Computed values

Calculations on monoclinic intermetallic Ru₃Rh₇ in C2/m, #12 with DFT (r2SCAN) yield a net moment of 0.0 μB per atom.
With r2SCAN+U, we obtain for rhombohedral CaMgFe₂Ti₂(PO₄)₆ in R3, #146 a density of 3.12 g/cm³ and an energy above competing phases of 13 meV/atom.